S2TeZn3 (I212121, No. 24), +2% biaxial strain in the (001) plane
functional: Stillinger-Weber (force field)
strain energy Es: 5.186 meV/atom
direction-averaged in-plane stress σip (positive for tension): 1.688 GPa

Bi2S6SbSc (P1, No. 1), -1.2% uniaxial strain along [001]
functional: GGA-PBEsol
strain energy Es: 0.516 meV/atom
longitudinal stress in uniaxial tension (+) or compression (−): -0.534 GPa

BiIZn (Cmcm, No. 63), +0.8% uniaxial strain along [001]
functional: r2SCAN+D3(BJ)
strain energy Es: 0.273 meV/atom
longitudinal stress in uniaxial tension (+) or compression (−): 0.305 GPa

SeTeZn2 (P-4m2, No. 115), +1% uniaxial strain along [001]
functional: LDA
strain energy Es: 0.288 meV/atom
longitudinal stress in uniaxial tension (+) or compression (−): 0.502 GPa

BaCa3Ge8 (R32, No. 155), -1.5% uniaxial strain along [0001]
functional: r²SCAN
strain energy Es: 1.595 meV/atom
longitudinal stress in uniaxial tension (+) or compression (−): -1.366 GPa

CuGaSeTe (I212121, No. 24), +0.8% biaxial strain in the (100) plane
functional: r2SCAN+rVV10+SOC
strain energy Es: 0.771 meV/atom
direction-averaged in-plane stress σip (positive for tension): 0.631 GPa

AgAuS (P21/m, No. 11), -1% biaxial strain in the (100) plane
functional: rVV10
strain energy Es: 0.974 meV/atom
direction-averaged in-plane stress σip (positive for tension): -0.683 GPa

fluorite-type gold dialuminide, -0.5% biaxial strain in the (111) plane
functional: PET-OMat-S (machine-learned potential)
strain energy Es: 0.075 meV/atom
direction-averaged in-plane stress σip (positive for tension): -0.095 GPa

As2BGa (R3m, No. 160), +1% biaxial strain in the (10-10) plane, other dimensions held
functional: PET-OMat-S (machine-learned potential)
strain energy Es: 2.389 meV/atom
direction-averaged in-plane stress σip (positive for tension): 2.027 GPa

CaPbSr2Te4 (P2/m, No. 10), +1% uniaxial strain along [001]
functional: r²SCAN
strain energy Es: 0.541 meV/atom
longitudinal stress in uniaxial tension (+) or compression (−): 0.486 GPa

Ga2SeSi (I-42d, No. 122), -1% biaxial strain in the (100) plane
functional: LDA
strain energy Es: 1.451 meV/atom
direction-averaged in-plane stress σip (positive for tension): -0.989 GPa

Cd4HgS4Te (Imm2, No. 44), +1% biaxial strain in the (001) plane
functional: GGA-PBEsol
strain energy Es: 0.740 meV/atom
direction-averaged in-plane stress σip (positive for tension): 0.444 GPa

O4SiSn (I-4, No. 82), +3% biaxial strain in the (001) plane
functional: MACE-MPA-0 (machine-learned potential)
strain energy Es: 3.366 meV/atom
direction-averaged in-plane stress σip (positive for tension): 0.982 GPa

rock-salt ZnO (Fm-3m), -1% uniaxial strain along [001]
functional: AM05
strain energy Es: 0.508 meV/atom
longitudinal stress in uniaxial tension (+) or compression (−): -1.778 GPa

NaLiAu2F8 (C2/m), +3.6% biaxial strain in the (001) plane
functional: GGA-PBEsol
strain energy Es: 6.654 meV/atom
direction-averaged in-plane stress σip (positive for tension): 1.889 GPa

Cu4InLa (F-43m, No. 216), -2% biaxial strain in the (001) plane
functional: GGA-PBEsol
strain energy Es: 5.610 meV/atom
direction-averaged in-plane stress σip (positive for tension): -2.869 GPa

AlCu2ScSe4 (I-42m, No. 121), +1.5% biaxial strain in the (001) plane, other dimensions held
functional: Hartree-Fock
strain energy Es: 3.515 meV/atom
direction-averaged in-plane stress σip (positive for tension): 1.615 GPa

ZnTe (F-43m), +1.5% shear strain between [110] and [001]
functional: r2SCAN+D3(BJ)
strain energy Es: 0.683 meV/atom
shear stress: 0.531 GPa

Bi3SbSe2Te4 (R3m), +1.5% uniaxial strain along [1-100]
functional: r2SCAN+D3(BJ)
strain energy Es: 1.225 meV/atom
longitudinal stress in uniaxial tension (+) or compression (−): 0.831 GPa

potassium lanthanum sulfide (R-3m, No. 166), +3% uniaxial strain along [1-100], other dimensions held
functional: PET-OMat-S (machine-learned potential)
strain energy Es: 6.124 meV/atom
longitudinal stress in uniaxial tension (+) or compression (−): 2.189 GPa

InAl4P5 (R3m), +0.5% biaxial strain in the (0001) plane
functional: PET-OMAD-S (machine-learned potential)
strain energy Es: 0.563 meV/atom
direction-averaged in-plane stress σip (positive for tension): 0.825 GPa

zinc monosulfide (P3m1, No. 156), +2% biaxial strain in the (11-20) plane
functional: r2SCAN+rVV10
strain energy Es: 6.985 meV/atom
direction-averaged in-plane stress σip (positive for tension): 2.871 GPa

Al3AsGaN3 (Pm, No. 6), +0.8% uniaxial strain along [100]
functional: HSE
strain energy Es: 0.677 meV/atom
longitudinal stress in uniaxial tension (+) or compression (−): 2.087 GPa

BiCdFSr (P4/nmm, No. 129), +1% uniaxial strain along [110]
functional: r2SCAN+D3(BJ)-ATM
strain energy Es: 0.330 meV/atom
longitudinal stress in uniaxial tension (+) or compression (−): 0.436 GPa

lanthanum indium oxide (P63/mmc, No. 194), -3% uniaxial strain along [11-20]
functional: MACE-MPA-0+D3(BJ) (machine-learned potential)
strain energy Es: 5.566 meV/atom
longitudinal stress in uniaxial tension (+) or compression (−): -3.730 GPa

Al5As4Sb (I-4, No. 82), +1.6% uniaxial strain along [001]
functional: GGA-PBEsol
strain energy Es: 1.287 meV/atom
longitudinal stress in uniaxial tension (+) or compression (−): 1.111 GPa

Al3InP4 (P3m1, No. 156), +2.25% shear strain between [0001] and [1-100]
functional: GFN1-xTB (tight binding)
strain energy Es: 0.918 meV/atom
shear stress: 0.573 GPa

wurtzite beryllium monoxide (P63mc, No. 186), +4.5% shear strain between [1-100] and [11-20]
functional: GGA-PBEsol
strain energy Es: 6.761 meV/atom
shear stress: 6.977 GPa

In2Al2NP3 (Pmm2), +3% uniaxial strain along [010], other dimensions held
functional: GFN1-xTB (tight binding)
strain energy Es: 7.037 meV/atom
longitudinal stress in uniaxial tension (+) or compression (−): 3.483 GPa

Al5As3Sb2 (Imm2, No. 44), +3% biaxial strain in the (001) plane
functional: PET-MAD-S 1.6 (machine-learned potential)
strain energy Es: 12.33 meV/atom
direction-averaged in-plane stress σip (positive for tension): 2.538 GPa

CuAu-ordered GaAlAs2 (P-4m2), -2.25% biaxial strain in the (100) plane
functional: LDA
strain energy Es: 11.19 meV/atom
direction-averaged in-plane stress σip (positive for tension): -3.591 GPa

plutonium(III) chloride (P63/m, No. 176), +4.5% biaxial strain in the (0001) plane, other dimensions held
functional: PET-OMat-S (machine-learned potential)
strain energy Es: 17.60 meV/atom
direction-averaged in-plane stress σip (positive for tension): 2.056 GPa